Task: estimate the WC result for Au(111) (slab thickness = 21.2 Å).
Answer: density of states within about 0.2 eV of the Fermi level 0.300 states/eV per atom

Task: estimate the DFT (PBEsol) result for Sc2AlGa3As6 (P31m).
Answer: bulk modulus 63 GPa

Q: What does PET-OMAD-S (machine-learned potential) give for Pt5Rh3 (I4/mmm)?
A: The transverse speed of sound in a polycrystal is 2.390 km/s and the elastic Debye temperature is 327.8 K.

Q: What does r2SCAN meta-GGA give for SnZnSi₂O₆(001) (C2/c, monoclinic) (slab thickness = 10.2 Å)?
A: The electron affinity is 3.04 eV.

Task: estimate the DFT (PBE) result for intermetallic Fe₃Co₂Ni(110) (P4/mmm, tetragonal) (slab thickness = 4.1 Å).
Answer: surface energy 2.02 J/m2

Task: estimate the DFT (PBEsol) result for a (11-20)-oriented surface of silver indium selenide AgInSe₂ (P3m1, trigonal) (slab thickness = 6.4 Å).
Answer: electron affinity 4.58 eV

Task: estimate the DFT (PBE) result for intermetallic SrIn₂Al₂(100) (Imm2, orthorhombic) (slab thickness = 4.7 Å).
Answer: mean distance to the nearest neighbour 2.908 Å, distance between the film's outermost nuclei 2.905 Å and shortest distance between two atoms 2.655 Å

Task: estimate the HSE06@PBE result for the sodium lithium hydride NaLi₂H₃ (P-3m1, trigonal).
Answer: calculated smallest direct gap 4.863 eV

Task: estimate the r2SCAN meta-GGA result for the ruthenium iridium oxide RuIrO₄ (P-42₁m, tetragonal).
Answer: lattice constant a 4.493 Å and lattice constant c 6.295 Å

Task: estimate the DFT (PBEsol) result for a substitutional Co impurity at the Ni site (14-fold site) in magnesium nickel boride Mg₃Ni₂₀B₆ (Fm-3m, cubic) (1/20 substitution).
Answer: net spin moment of the cell 1.611 μB and largest spin moment on one atom 1.056 μB

Task: estimate the PET-OMat-S (machine-learned potential) result for the lead tin sulfide Pb₃Sn₂S₅ (C2/m, monoclinic).
Answer: volume 26.2 Å³/atom

Task: estimate the r2SCAN meta-GGA result for Si substituting for B in B2PN (P-4m2) (6.25% Si) (remark: doubtful).
Answer: net spin moment of the cell 0.185 μB and largest spin moment on one atom 0.011 μB

Q: What does HSE06 hybrid DFT give for SrPbNiWO₆ (F-43m, cubic)?
A: The calculated band gap is 3.91 eV.

Task: estimate the r2SCAN meta-GGA result for the (11-20) surface of Cd2ZnSeTe2 (P3m1) (8.8 Å film).
Answer: electron affinity 3.76 eV

Task: estimate the DFT (PBEsol) result for a substitutional Ga impurity at the Al site in scandium aluminum nitride ScAlN₂ (C2/m, monoclinic) (+1% equibiaxial strain in (001) ∥ cubic {311}, replacing 1 in every 8).
Answer: substitution energy 2.17 eV

Task: estimate the DFT (PBE) result for MnP-type PdSi(100) (Pnma, orthorhombic) (slab thickness = 11.2 Å).
Answer: surface energy 1.49 J/m2

Q: What does Stillinger-Weber (force field) give for Cd₆Te₅Se (P31m, trigonal)?
A: The lowest optical phonon at the zone centre (negative if imaginary) is 55.95 cm⁻¹.

Q: What does MACE-MPA-0 (machine-learned potential) give for the (11-20) surface of alpha-LiAlO2 (R-3m) (7.1 Å film)?
A: The surface energy is 1.94 J/m2.

Q: What does WC give for the (100) surface of In4GaBi5 (I-4m2) (9.6 Å film)?
A: The ionization energy is 4.01 eV.

Task: estimate the WC result for a substitutional Ga impurity at the Si site (site 4 of 4) in SnSi₄C₃Ge₂ (P3m1, trigonal) (x_Ga = 25%).
Answer: density of states within about 0.4 eV of the Fermi level 0.140 states/eV per atom

Q: What does DFT (PBEsol) give for Cu2CdSnTe2S2 (Fmm2)?
A: The bulk modulus is 60 GPa.

Task: estimate the DFT-LDA result for Li₂GaPTe(110) (P4/mmm, tetragonal) (slab thickness = 5.0 Å).
Answer: work function 5.19 eV

Q: What does DFT (PBE) give for a substitutional Bi impurity at the Pb site in intermetallic Li₃Pb (Fm-3m, cubic) (1/8 substitution) (remark: doubtful: it includes the strain energy of another functional's geometry)?
A: The substitution energy is -0.73 eV.

Task: estimate the DFT (PBE) result for a substitutional B impurity at the C site (4-fold site) in SnSi₂C₃ (Imm2, orthorhombic) (1/15 substitution).
Answer: substitution energy 1.22 eV